Simulation summary

## ZrTaMo2Se8, sheet
r2SCAN meta-GGA results
electronic density of states near the Fermi level (within about 0.2 eV): 0.477 states/eV per atom

## monoclinic Cr1 Hf2 N4 Ti1 [P2/m, #10]
SCAN results
electronic density of states near the Fermi level (within about 0.2 eV): 0.370 states/eV per atom
spin polarization near EF: 2.51 %
largest atomic spin magnetic moment: 0.505 μB

## β′-TaRu, (110) plane strained biaxially by +1%
DFT (PBE) results
electronic density of states near the Fermi level (within about 0.2 eV): 0.996 states/eV per atom
Fermi-surface average of vF: 4.977 10⁵ m/s
total energy per atom referenced to zero strain: 2.862 meV/atom
average of the two in-plane principal stresses (tension taken as positive): 2.850 GPa

## orthorhombic C2 Pb1 Si1 [Pmm2, #25], with the lattice vectors of GeSiC2
DFT (PBEsol) results
electronic density of states near the Fermi level (within about 0.2 eV): 0.201 states/eV per atom
Fermi-surface average of vF: 7.721 10⁵ m/s

## orthorhombic Ag3 Si2 Zn3 [Pmm2, #25]
r²SCAN+SOC results
electronic density of states near the Fermi level (within about 0.2 eV): 0.294 states/eV per atom

## GaBiO2Te [I4mm]
DFT-LDA results
electronic density of states near the Fermi level (within about 0.2 eV): 0.224 states/eV per atom

## trigonal Ga1 Ge2 Sc1 Te5 [P3m1, #156]
revTPSS results
electronic density of states near the Fermi level (within about 0.2 eV): 0.358 states/eV per atom

## Nb2Se3 [P21/m]
DFT (PBEsol) results
electronic density of states near the Fermi level (within about 0.2 eV): 0.509 states/eV per atom

## rhombohedral Cu2 Ir1 Ni2 [R-3m, #166], with the lattice vectors of CoNi2Cu2
DFT (PBEsol) results
electronic density of states near the Fermi level (within about 0.2 eV): 0.973 states/eV per atom

## orthorhombic N4 Ti3 Zr1 [Cmmm, #65]
r2SCAN meta-GGA results
electronic density of states near the Fermi level (within about 0.2 eV): 0.411 states/eV per atom

## Nb2PAs [P-6m2]
r2SCAN meta-GGA results
electronic density of states near the Fermi level (within about 0.2 eV): 0.392 states/eV per atom
Fermi-surface average of vF: 3.137 10⁵ m/s

## Hf2ZrTi2N5 [Imm2], +1.6% biaxial strain in the (100) plane
DFT-LDA results
electronic density of states near the Fermi level (within about 0.2 eV): 0.374 states/eV per atom
total energy per atom referenced to zero strain: 9.946 meV/atom
average of the two in-plane principal stresses (tension taken as positive): 9.147 GPa

## SnMoS4 [P3m1]
rSCAN results
electronic density of states near the Fermi level (within about 0.2 eV): 0.232 states/eV per atom

## tetragonal Ag2 Na3 [P4/mmm, #123], at 4 gigapascals
DFT-LDA results
electronic density of states near the Fermi level (within about 0.2 eV): 0.267 states/eV per atom

## orthorhombic Co1 Hf1 Ni1 Y1 [Pmc2_1, #26]
PW91 results
electronic density of states near the Fermi level (within about 0.2 eV): 0.768 states/eV per atom

## trigonal Nb2 S3 Se1 [P3m1, #156]
optB88-vdW results
electronic density of states near the Fermi level (within about 0.2 eV): 0.936 states/eV per atom